First-principles data

When the reaction Si-O + HF → Si-F + H-O of one molecule with one Si-O bond in amorphous SiO2 of ordinary density, built by bond switching (at one 1.62 Å bond picked for a low transition state, with the attacked Si bonded to 4 O, and the leaving O to 2 Si at an angle of 122° to the bond, in the product) is calculated with r2SCAN+rVV10 (remark: the glass is a bond-switching model; the attacked bond doesn't fully break), the separation between the Si under attack and the departing O is 1.83 Å, the interatomic distance from the attacked Si center to the F of the reacting molecule is 1.65 Å, the distance between the F of the molecule and the transferred H is 2.15 Å and the distance d(O–H) between the leaving and transferred atoms is 0.99 Å.
When the reaction Si-O + HBr → Si-Br + H-O of one molecule with one Si-O bond in organosilicate glass (SiCOH) with CH2 as a quarter of its bridges (modelled as Si32C16O48H32) (at one 1.64 Å bond picked for a low transition state, with the attacked Si bonded to 3 O and 1 C, and the leaving O to 2 Si at an angle of 135° to the bond, in the product) is calculated with r2SCAN+rVV10 (remark: the glass is a bond-switching model), the separation between the Si under attack and the departing O is 4.08 Å, the interatomic distance from the attacked Si center to the Br of the reacting molecule is 2.25 Å, the distance between the Br of the molecule and the transferred H is 2.41 Å and the distance d(O–H) between the leaving and transferred atoms is 0.96 Å.
When the reaction Si-O + HCl → Si-Cl + H-O of one molecule with one Si-O bond in FSG dielectric (SiOF) with [F] = 7 at.% (Si₃₆F₈O₆₈) (in the cleavage product of an individual 1.63 Å Si–O bond chosen for a low-lying transition state, target Si bearing 4 O, departing O shared by 2 Si, bridging angle 132°) is calculated with r2SCAN+rVV10 (remark: the glass is a bond-switching model), the separation between the Si under attack and the departing O is 2.97 Å, the interatomic distance from the attacked Si center to the Cl of the reacting molecule is 2.06 Å, the distance between the Cl of the molecule and the transferred H is 2.37 Å and the distance d(O–H) between the leaving and transferred atoms is 0.97 Å.
We ran r2SCAN+rVV10 on the reaction Si-O + HF → Si-F + H-O of one molecule with one Si-O bond in amorphous SiOₓ with x = 1.75 (modelled as Si40O70) (at one 1.65 Å bond picked for a low transition state, with the attacked Si bonded to 3 O and 1 Si, and the leaving O to 2 Si at an angle of 135° to the bond, with the molecule beside it, before it reacts) (remark: the glass is a bond-switching model) and found that its separation between the Si under attack and the departing O is 1.65 Å, its interatomic distance from the attacked Si center to the F of the reacting molecule is 2.86 Å, its distance between the F of the molecule and the transferred H is 0.96 Å and its distance d(O–H) between the leaving and transferred atoms is 3.94 Å.
When the reaction Si-O + HF → Si-F + H-O of one molecule with one Si-O bond in porous organosilicate glass (SiCOH) with two methyl groups to three Si (modelled as Si27C18O45H54) (at one 1.62 Å bond picked as typical, with the attacked Si bonded to 3 O and 1 C, and the leaving O to 2 Si at an angle of 141° to the bond, with the molecule beside it, before it reacts) is calculated with r2SCAN+rVV10 (remark: the glass is a bond-switching model), the separation between the Si under attack and the departing O is 1.65 Å, the interatomic distance from the attacked Si center to the F of the reacting molecule is 3.56 Å, the distance between the F of the molecule and the transferred H is 0.95 Å and the distance d(O–H) between the leaving and transferred atoms is 1.68 Å.
When the reaction Si-O + H2O → Si-OH + H-O of one molecule with one Si-O bond in a-SiOCN (11 at.% H, Si₄₀O₄₀N₁₈C₁₀H₁₄ supercell) (product of attack on Si bonded to 3 O and 1 N at one representative 1.62 Å bond, displacing O bonded to 2 Si at 120° to that bond) is calculated with r2SCAN+rVV10 (remark: the glass is a bond-switching model; the attacked bond doesn't fully break), the separation between the Si under attack and the departing O is 1.82 Å, the interatomic distance from the attacked Si center to the O of the reacting molecule is 1.69 Å, the distance between the O of the molecule and the transferred H is 3.32 Å and the distance d(O–H) between the leaving and transferred atoms is 0.99 Å.
We ran r2SCAN+rVV10 on the reaction Si-O + H2 → Si-H + H-O of one molecule with one Si-O bond in amorphous SiO₂ (OH/Si = 1/6, modeled as Si₃₆O₇₅H₆) (at one 1.63 Å bond picked for a low product, with the attacked Si bonded to 4 O, and the leaving O to 2 Si at an angle of 125° to the bond, with the molecule beside it, before it reacts) (remark: the glass is a bond-switching model) and found that its separation between the Si under attack and the departing O is 1.63 Å, its d(Si–H) between the attacked atom and the attacking atom from the molecule is 3.44 Å, its H–H separation between the attacking and transferring atoms of the molecule is 0.74 Å and its distance d(O–H) between the leaving and transferred atoms is 2.56 Å.
When the reaction Si-O + H2O → Si-OH + H-O of one molecule with one Si-O bond in amorphous MgSiO3 (at one 1.71 Å bond picked for a low product, with the attacked Si bonded to 4 O, and the leaving O to 2 Si and 1 Mg at angles of 112° and 112° to the bond, with the molecule beside it, before it reacts) is calculated with r2SCAN+rVV10 (remark: a learned potential made the glass; other bonds change too), the separation between the Si under attack and the departing O is 1.70 Å, the interatomic distance from the attacked Si center to the O of the reacting molecule is 3.51 Å, the distance between the O of the molecule and the transferred H is 0.98 Å and the distance d(O–H) between the leaving and transferred atoms is 2.98 Å.
We ran r2SCAN+rVV10 on the reaction Si-O + HCl → Si-Cl + H-O of one molecule with one Si-O bond in amorphous Si2N2O (at one 1.64 Å bond picked as typical, with the attacked Si bonded to 1 O and 3 N, and the leaving O to 2 Si at an angle of 126° to the bond, with the molecule beside it, before it reacts) (remark: a learned potential made the glass) and found that its separation between the Si under attack and the departing O is 1.66 Å, its interatomic distance from the attacked Si center to the Cl of the reacting molecule is 4.04 Å, its distance between the Cl of the molecule and the transferred H is 1.32 Å and its distance d(O–H) between the leaving and transferred atoms is 1.65 Å.
When the reaction Si-O + HF → Si-F + H-O of one molecule with one Si-O bond in Si₄₂C₁₀O₆₄ model of amorphous silicon oxycarbide containing 9 at.% carbon and no hydrogen (in the product state for one 1.7 Å bond selected for its low-energy transition state, attacked Si coordinated to 3 O and 1 C, leaving O to 2 Si at 125° to that bond) is calculated with r2SCAN+rVV10 (remark: the glass is a bond-switching model), the separation between the Si under attack and the departing O is 3.21 Å, the interatomic distance from the attacked Si center to the F of the reacting molecule is 1.60 Å, the distance between the F of the molecule and the transferred H is 2.35 Å and the distance d(O–H) between the leaving and transferred atoms is 0.97 Å.
When the reaction Si-O + H2O → Si-OH + H-O of one molecule with one Si-O bond in HfSiO₄ glass (at one 1.68 Å bond picked for a low product, with the attacked Si bonded to 4 O, and the leaving O to 2 Si at an angle of 130° to the bond, with the molecule beside it, before it reacts) is calculated with r2SCAN+rVV10 (remark: a learned potential made the glass; other bonds change too), the separation between the Si under attack and the departing O is 1.69 Å, the interatomic distance from the attacked Si center to the O of the reacting molecule is 3.12 Å, the distance between the O of the molecule and the transferred H is 0.97 Å and the distance d(O–H) between the leaving and transferred atoms is 2.43 Å.
When the reaction Si-O + HCl → Si-Cl + H-O of one molecule with one Si-O bond in phosphosilicate glass with one P to eight Si (modelled as Si32P4O74) (at one 1.63 Å bond picked for a low product, with the attacked Si bonded to 4 O, and the leaving O to 2 Si at an angle of 137° to the bond, with the molecule beside it, before it reacts) is calculated with r2SCAN+rVV10 (remark: the glass is a bond-switching model; the starting state may be no true minimum), the separation between the Si under attack and the departing O is 1.63 Å, the interatomic distance from the attacked Si center to the Cl of the reacting molecule is 4.48 Å, the distance between the Cl of the molecule and the transferred H is 1.28 Å and the distance d(O–H) between the leaving and transferred atoms is 4.10 Å.
We ran r2SCAN+rVV10 on the reaction Si-O + H2O → Si-OH + H-O of one molecule with one Si-O bond in Zn₂SiO₄ glass (at one 1.62 Å bond picked as typical, with the attacked Si bonded to 4 O, and the leaving O to 1 Si and 2 Zn at angles of 120° and 141° to the bond, at the transition state) (remark: a learned potential made the glass; other bonds change too; the highest of 2 saddles; the attacked bond doesn't fully break) and found that its separation between the Si under attack and the departing O is 1.66 Å, its interatomic distance from the attacked Si center to the O of the reacting molecule is 2.86 Å, its distance between the O of the molecule and the transferred H is 1.39 Å and its distance d(O–H) between the leaving and transferred atoms is 1.10 Å.
When the reaction Si-O + H2O → Si-OH + H-O of one molecule with one Si-O bond in Na₂Si₂O₅ glass (at one 1.57 Å bond picked for a low transition state, with the attacked Si bonded to 4 O, and the leaving O to 1 Si and 3 Na at angles of 92°, 100° and 147° to the bond, in the product) is calculated with r2SCAN+rVV10 (remark: a learned potential made the glass; other bonds change too; the attacked bond doesn't fully break), the separation between the Si under attack and the departing O is 1.72 Å, the interatomic distance from the attacked Si center to the O of the reacting molecule is 1.70 Å, the distance between the O of the molecule and the transferred H is 3.31 Å and the distance d(O–H) between the leaving and transferred atoms is 0.97 Å.
We ran r2SCAN+rVV10 on the reaction Si-O + HF → Si-F + H-O of one molecule with one Si-O bond in organosilicate glass (SiCOH) with one methyl group to each Si (modelled as Si22C22O33H66) (at one 1.63 Å bond picked as typical, with the attacked Si bonded to 3 O and 1 C, and the leaving O to 2 Si at an angle of 148° to the bond, with the molecule beside it, before it reacts) (remark: the glass is a bond-switching model) and found that its separation between the Si under attack and the departing O is 1.63 Å, its interatomic distance from the attacked Si center to the F of the reacting molecule is 2.95 Å, its distance between the F of the molecule and the transferred H is 0.96 Å and its distance d(O–H) between the leaving and transferred atoms is 3.19 Å.
When the reaction Si-O + H2 → Si-H + H-O of one molecule with one Si-O bond in BPSG with an atomic ratio B:P:Si = 3:2:14 (modeled as Si₂₈B₆P₄O₇₅) (one 1.61 Å bond taken as typical, in a 137° Si–O–Si linkage with 4 O on the attacked Si and 2 Si on the leaving-group O, reactant state with the molecule nearby) is calculated with r2SCAN+rVV10 (remark: the glass is a bond-switching model), the separation between the Si under attack and the departing O is 1.61 Å, the d(Si–H) between the attacked atom and the attacking atom from the molecule is 2.92 Å, the H–H separation between the attacking and transferring atoms of the molecule is 0.74 Å and the distance d(O–H) between the leaving and transferred atoms is 2.63 Å.